Calculated properties

Within r2SCAN+D3(BJ)-ATM, the (010) surface of Cu2GeSe3 (space group Cmc21) (10.1 Å film) is found to have a surface energy of 0.42 J/m2. tetragonal CoPtCuAl₅(110) surface (space group P4mm, no. 99) (slab thickness = 4.0 Å) was studied in PBEsol, where its surface energy equals 1.56 J/m2. tetragonal Fe₄Co₄Ni₅(100) surface (space group I4/m, no. 87) (slab thickness = 8.9 Å) was studied in r2SCAN, where its surface energy equals 2.61 J/m2. orthorhombic TiPtSi₂(100) surface (space group Pmn2₁, no. 31) (slab thickness = 4.0 Å) was studied in HSE06 (remark: doubtful: it includes the strain energy of another functional's geometry), where its surface energy equals 1.26 J/m2. Within r2SCAN+rVV10, the (11-20) surface of MgRh4Zn3 (space group R-3m) (10.6 Å film) is found to have a surface energy of 2.13 J/m2. Within N12, monoclinic InTaO₄(001) surface (space group C2/m, no. 12) (slab thickness = 19.9 Å) (remark: doubtful: it includes the strain energy of another functional's geometry) is found to have a surface energy of 1.05 J/m2. orthorhombic Ti₃Se(010) surface (space group Cmcm, no. 63) (slab thickness = 14.1 Å) was studied in LDA (remark: doubtful: it includes the strain energy of another functional's geometry), where its surface energy equals 2.24 J/m2. Within r2SCAN, monoclinic RuRh₂Pt₆(001) surface (space group C2/m, no. 12) (slab thickness = 7.8 Å) is found to have a surface energy of 2.48 J/m2. tetragonal MgNi₂P₂(100) surface (space group I4/mmm, no. 139) (slab thickness = 11.5 Å) was studied in LDA (remark: doubtful: it includes the strain energy of another functional's geometry), where its surface energy equals 1.31 J/m2. hexagonal TiNiSi(101̄0) surface (space group P6̄2m, no. 189) (slab thickness = 5.2 Å) was studied in BEEF-vdW (remark: doubtful: it includes the strain energy of another functional's geometry), where its surface energy equals 2.64 J/m2. Within PBEsol, tetragonal Fe₅Al₄Si(101) surface (space group P4/mmm, no. 123) (slab thickness = 11.0 Å) is found to have a surface energy of 2.69 J/m2. Within PET-OMat-S (machine-learned potential), orthorhombic Y₂ZrCo₂(100) surface (space group Immm, no. 71) (slab thickness = 3.8 Å) is found to have a surface energy of 1.20 J/m2. Within HSE06, tetragonal SrCoSi(100) surface (space group P4/nmm, no. 129) (slab thickness = 9.7 Å) (remark: doubtful: it includes the strain energy of another functional's geometry) is found to have a surface energy of 1.22 J/m2. The (110) surface of MnCoCdSi (space group P4mm) (7.8 Å film) was studied in PBEsol, where its surface energy equals 1.71 J/m2. Within HSE12s, the (11-20) surface of Fe2PtNi (space group R-3m) (5.2 Å film) (remark: doubtful: it includes the strain energy of another functional's geometry) is found to have a surface energy of 1.48 J/m2. orthorhombic Sr₃SiCl₂(100) surface (space group Immm, no. 71) (slab thickness = 12.2 Å) was studied in LDA (remark: doubtful: it includes the strain energy of another functional's geometry), where its surface energy equals 0.49 J/m2. The (100) surface of Mn3Si (space group Pmmn) (4.1 Å film) was studied in HISS (remark: doubtful: it includes the strain energy of another functional's geometry), where its surface energy equals 0.96 J/m2. monoclinic Pd₄AgSn(100) surface (space group C2/m, no. 12) (slab thickness = 12.6 Å) was studied in PBEsol, where its surface energy equals 1.66 J/m2. Within r2SCAN+SOC, trigonal RhPd(101̄0) surface (space group P3̄m1, no. 164) (slab thickness = 9.4 Å) (remark: doubtful: it includes the strain energy of another functional's geometry) is found to have a surface energy of 1.82 J/m2. Within PBEsol, the (110) surface of HfTi2AlN (space group Cmcm) (8.9 Å film) is found to have a surface energy of 2.53 J/m2. hexagonal PdNiGe(101̄0) surface (space group P6̄2m, no. 189) (slab thickness = 10.8 Å) was studied in PBEsol, where its surface energy equals 1.75 J/m2. Within r2SCAN, the (010) surface of BaFeN3 (space group C2/m) (8.9 Å film) (remark: doubtful: the cells may be in different spin or electronic states, so their differences needn't come from the stated change) is found to have a surface energy of 0.46 J/m2. The (11-20) surface of Ti2AgCu3 (space group P3m1) (8.1 Å film) was studied in r2SCAN, where its surface energy equals 1.27 J/m2. Within PBEsol, rhombohedral NaYSSe(112̄0) surface (space group R3m, no. 160) (slab thickness = 4.0 Å) is found to have a surface energy of 0.66 J/m2. The (010) surface of Bi3AsSe3 (space group P21/m) (8.4 Å film) was studied in PBEsol, where its surface energy equals 0.34 J/m2. Within HSE06, the (110) surface of MnRhTe (space group F-43m) (10.7 Å film) (remark: doubtful: it includes the strain energy of another functional's geometry) is found to have a surface energy of 0.93 J/m2. tetragonal Mg₄PdAl(100) surface (space group I422, no. 97) (slab thickness = 10.1 Å) was studied in r2SCAN, where its surface energy equals 0.97 J/m2. tetragonal Ag₅Ga₄(110) surface (space group I4/mmm, no. 139) (slab thickness = 21.0 Å) was studied in GAM (remark: doubtful: it includes the strain energy of another functional's geometry), where its surface energy equals 0.43 J/m2. Within HSE06, the (010) surface of HfTa2C2 (space group Immm) (6.5 Å film) (remark: doubtful: it includes the strain energy of another functional's geometry) is found to have a surface energy of 2.38 J/m2. orthorhombic Sc₃RhCo₂Ge₃(010) surface (space group Amm2, no. 38) (slab thickness = 11.0 Å) was studied in r2SCAN, where its surface energy equals 2.12 J/m2. rhombohedral Ru₃PtAl₄(112̄0) surface (space group R3̄m, no. 166) (slab thickness = 10.5 Å) was studied in mBEEF (remark: doubtful: it includes the strain energy of another functional's geometry), where its surface energy equals 2.48 J/m2. Within PBEsol, hexagonal WN₂(112̄0) surface (space group P6₄22, no. 181) (slab thickness = 6.8 Å) is found to have a surface energy of 2.59 J/m2.